Computed values

Compound	Space group	System	Method	Remark	Result
aluminum (Al)	No. 225	Ti_Al-O_i pair, 108-site cell, d$_{pair}$ = 3.48 Å, 2 host neighbors in common, CN(O–Al) = 4	PBEsol on rescaled r2SCAN geometries	not checked against measurements; takes r2SCAN's k-mesh correction, which is too large for this functional; the interaction reaches far, so further shells and periodic images may matter	binding energy (positive for attraction) -0.059 eV
isolated Sb atom on unsupported graphene with a tetravacancy centred on one C site, its three neighbours also missing	-	-	rev-vdW-DF2 on r2SCAN+rVV10 geometries	the same calculation in r2SCAN+rVV10 missed its lab check	E$_{ads}$ at the most favorable site, referenced to the isolated atom, positive for binding 2.30 eV; relative energy of the permeation transition state (reference: isolated atom) -0.25 eV; ΔE at the most stable site, relative to an adatom on the defect-free sheet -2.12 eV; energy difference between the penetration transition state and an adatom on the pristine sheet, positive if the transition state is higher -0.07 eV
one Na atom on free-standing graphene with a Stone-Wales defect	-	-	RPBE on r2SCAN+rVV10 geometries	the same calculation in r2SCAN+rVV10 missed its lab check	E$_{ads}$ at the most favorable site, referenced to the isolated atom, positive for binding 0.90 eV; relative energy of the permeation transition state (reference: isolated atom) 7.31 eV; ΔE at the most stable site, relative to an adatom on the defect-free sheet -0.46 eV; energy difference between the penetration transition state and an adatom on the pristine sheet, positive if the transition state is higher 7.75 eV
one Nb atom on free-standing single-layer h-BN from which one hexagonal ring of six atoms is removed	-	-	HSE06+rVV10 on r2SCAN+rVV10 geometries	the same calculation in r2SCAN+rVV10 missed its lab check	E$_{ads}$ at the most favorable site, referenced to the isolated atom, positive for binding 7.19 eV; ΔE at the most stable site, relative to an adatom on the defect-free sheet -6.27 eV
copper dialuminide (CuAl$_2$)	No. 140	Ti_Al-O_i pair, θ phase structure, 96-site supercell, 3.68 Å apart, sharing 1 host neighbour, O beside 4 Al	RPBE on rescaled r2SCAN geometries	not checked against measurements; the interaction reaches far, so further shells and periodic images may matter	binding energy (positive for attraction) 0.092 eV
copper (Cu)	No. 225	Zn_Cu-O_i pair, 108-site cell, d$_{pair}$ = 3.16 Å, 3 host neighbors in common, CN(O–Cu) = 6	RPBE on rescaled r2SCAN geometries	not checked against measurements	binding energy (positive for attraction) 0.019 eV
one chromium atom on an unsupported 1T-TiS$_2$ monolayer with two sulfur vacancies, one on each side, at the closest possible distance	-	-	HSE06+rVV10 on r2SCAN+rVV10 geometries	the same calculation in r2SCAN+rVV10 missed its lab check; includes a lasting relaxation of the sheet; the empty opening is metastable; a lower state that displaces an atom of the sheet isn't counted; a site away from the opening is lower	E$_{ads}$ at the most favorable site, referenced to the isolated atom, positive for binding 2.96 eV; ΔE at the most stable site, relative to an adatom on the defect-free sheet -0.23 eV
one Zr atom on free-standing graphene with a single C vacancy whose 3 rim atoms are replaced by N	-	-	RPBE on r2SCAN+rVV10 geometries	the same calculation in r2SCAN+rVV10 missed its lab check	E$_{ads}$ at the most favorable site, referenced to the isolated atom, positive for binding 5.63 eV; relative energy of the permeation transition state (reference: isolated atom) -3.92 eV; ΔE at the most stable site, relative to an adatom on the defect-free sheet -4.24 eV; energy difference between the penetration transition state and an adatom on the pristine sheet, positive if the transition state is higher -2.53 eV